Computed values

DFT-PBEsol predicts that a neutral lithium antisite on the titanium site (Li(Ti)) in Ti₂LiO₄ (space group I4₁/amd, no. 141) (28-atom cell) has a mean density of states in a window of roughly ±0.4 eV centred on E_F of 0.159 states/eV per atom.